Simulation summary

1. K3Na3FeCl8 in C2/m: r²SCAN+U+rVV10 formation energy per atom -1.96 eV atom⁻¹